DFT results

formula, space group, method, result
Al2TeSe2, Cc, DFT-HSE06, theoretical direct band gap 1.94 eV
tetragonal copper tantalum fluoride CuTaF6, "P42/mcm, no. 132", r²SCAN+rVV10, density 6.05 g/cm3; energy relative to the most stable decomposition products 81 meV atom⁻¹; cohesive energy E_c 5.12 eV atom⁻¹
monoclinic magnesium vanadium oxide Mg5VO6, "P2/m, no. 10", r²SCAN+U, mean atomic volume 9.4 Å^3/atom
orthorhombic magnesium zinc sulfide Mg2ZnS3, "Cmc21, no. 36", the RPA on the volume (on r²SCAN's orbitals), RPA equilibrium volume 21.53 Å^3/atom